DFT results

Task: estimate the DD-r2SCANH result for HfZrN2O [I4mm] (+0.5% [110] uniaxial strain).
Answer: theoretical smallest direct gap 3.680 eV

Q: What does HSE06 hybrid DFT give for Sr4CdHgP2As2 [Pm]?
A: The mean electron effective mass is 0.12 electron masses.

Task: estimate the DFT (PBEsol) result for Li2LuBiTe4 [P2/m].
Answer: hole mass (harmonic mean over directions) 0.260 m_e, shear modulus (Hill average) 21.59 GPa, Young's modulus (Hill average) 53.79 GPa, Poisson's ratio (Hill average) 0.245 and longitudinal speed of sound in a polycrystal 3.064 km/s

Q: What does rVV10 give for GeH3Cl [Cmc2_1] (under 1.5 GPa pressure)?
A: The lowest optical phonon at the zone centre (negative if imaginary) is 57.55 cm⁻¹.

Task: estimate the r2SCAN meta-GGA result for LaCuSnS3 [P2_1/m] (-2% equibiaxial strain in (001)) (remark: doubtful: it relaxed to a cell whose proportions differ from the given one's by over 8%; without LO-TO splitting).
Answer: highest zone-center phonon frequency 298 cm⁻¹

Q: What does HSE06 hybrid DFT give for Pd9AlIn2 [Immm]?
A: The density of states within about 0.4 eV of the Fermi level is 0.277 states/eV per atom and the energy of mixing from Pd3In and Pd3Al in the I4/mmm structure is -1.533 meV/atom.

Q: What does r2SCAN meta-GGA give for PbZn3Se2Te2 [Cm]?
A: The volume is 28.5 Å³ per atom.

Q: What does DFT (PBEsol) give for Na2AgAsSe4 [I-4] (on the lattice of Na2AgAsS4)?
A: The lowest optical phonon at the zone centre (negative if imaginary) is -53.59 cm⁻¹.